{"formula": "NiWSi4", "sg": "F222", "xc": "PET-OMat-S (machine-learned potential)", "E_form [eV per atom]": 0.01}
{"formula": "tetragonal Co₄LaPrP₄", "sg": "P4/mmm, #123", "xc": "DFT-PBE", "E_form [eV per atom]": -1.00}
{"formula": "delta1-molybdenum mononitride", "expt.": "MoN (phase not stated): formation enthalpy -17 kcal/mol", "xc": "DFT-PBE", "E_form [eV per atom]": -0.53}
{"formula": "monoclinic V₃HfO₈", "sg": "C2/m, #12", "xc": "DFT-PBE", "remark": "doubtful: it includes the strain energy of another functional's geometry", "E_form [eV per atom]": -2.60}
{"formula": "tetragonal TaScBa₂O₆", "sg": "P4/mmm, #123", "xc": "DFT-PBE", "E_form [eV per atom]": -3.16}
{"formula": "tetragonal BaMnPBi", "sg": "I4/mmm, #139", "xc": "SevenNet-0 (machine-learned potential)", "E_form [eV per atom]": -0.61}
{"formula": "CSi11", "sg": "P3m1", "xc": "MACE-MPA-0 (machine-learned potential)", "E_form [eV per atom]": 0.15}
{"formula": "monoclinic Mo₂W₂Se₇Te", "sg": "Pm, #6", "xc": "DFT (LDA)", "remark": "doubtful: it includes the strain energy of another functional's geometry", "E_form [eV per atom]": -0.60}
{"formula": "NbGeSiO6", "sg": "P2", "xc": "DFT (r2SCAN)", "E_form [eV per atom]": -2.34}
{"formula": "trigonal AlMgLiF₆", "sg": "P312, #149", "xc": "PET-MAD-S 1.6 (machine-learned potential)", "E_form [eV per atom]": -3.73}
{"formula": "hexagonal MgCaGeSe₃", "sg": "P6̄, #174", "xc": "DFT-PBE", "E_form [eV per atom]": -0.89}
{"formula": "Sr2SnZrO6", "sg": "P4/mmm", "xc": "DFT-PBEsol", "E_form [eV per atom]": -2.85}